First-principles data

At the DFT-r2SCAN level, Mg2Tc (No. 129) shows a computed band-gap energy of 0.0 eV. According to DFT-r2SCAN, Cs2B12H12 (No. 202) has a calculated density of 1.89 g/cm³, a decomposition energy (negative if stable) of -182 meV/atom and a cohesive energy per atom of 4.42 eV/atom.